First-principles data

RbCuCl3 in C2/c, No. 15 | r²SCAN | net spin moment 0.00 μB per atom
Mn2Au8In in C2/m, No. 12 | r²SCAN | mean atoms-in-molecules (AIM) basin volume for Mn 11.2 Å3 | mean atoms-in-molecules (AIM) basin volume for Au 19.3 Å3 | mean atoms-in-molecules (AIM) basin volume for In 15.4 Å3